Formula & Case & Theory & Remark & Shortest adsorbate–surface C–Ti distance [Å] & Shortest adsorbate–surface O–Ti distance [Å] & Maximum adsorption-induced C–O bond length change [Å] & Largest change in C–C bond distance upon adsorption [Å] & Maximum adsorption-induced O–H bond length change [Å] \\
\hline
hexafluoroacetylacetone (enol) adsorbed on TiN(111), with a full layer of O in the places of the next N & intact molecule, surface coverage 1.08 nm^-2 & r2SCAN+rVV10 & an idealized termination; a bond of the surface opens & 2.12 & 1.88 & 0.138 & -0.045 & -0.033 \\